Calculated properties

| formula | symmetry | experiment | method | result |
|---|---|---|---|---|
| triclinic K12As4O17 | #1 | - | HSE06 | calculated direct band gap 4.99 eV; calculated Eg^SOC 4.99 eV |
| monoclinic Ba10As2Se7 | #14 | - | HSE06 | calculated direct band gap 1.51 eV; calculated Eg^SOC 1.48 eV |
| monoclinic ordered Ac2Te0.5Se0.5S2 | #10 | - | HSE06 | calculated direct band gap 3.11 eV; calculated Eg^SOC 3.03 eV |
| monoclinic ordered In0.5Ga0.5Te | #10 | - | HSE06 | calculated direct band gap 1.80 eV |
| MgF2 | Pnma | MgF2 (P42/mnm): band gap 12.0 eV | HSE06 | calculated direct band gap 9.27 eV |
| triclinic BiNaSiO5 | #2 | - | HSE06 | calculated direct band gap 2.71 eV |
| Al3AsS3 | P3m1 | - | HSE06 | calculated direct band gap 2.23 eV |
| tetragonal TiPtCl6 | #98 | - | r2SCAN+U | calculated direct band gap 1.65 eV |
| CuGaI4 | I-4 | - | HSE06 | calculated direct band gap 3.19 eV; calculated Eg^SOC 2.95 eV; density 4.39 g/cm^3; E_compound − E_competing phases -28 meV/atom |
| orthorhombic SrB2O4 | #60 | - | HSE06 | calculated direct band gap 6.94 eV |
| monoclinic ordered Cs2LiGa0.75Al0.25As2 | #5 | - | HSE06+D3 | calculated direct band gap 1.57 eV; calculated Eg^SOC 1.43 eV; density 5.02 g/cm^3; E_compound − E_competing phases 2 meV/atom |
| BeZnGe2As4 | I-42m | - | HSE06 | calculated direct band gap 0.77 eV |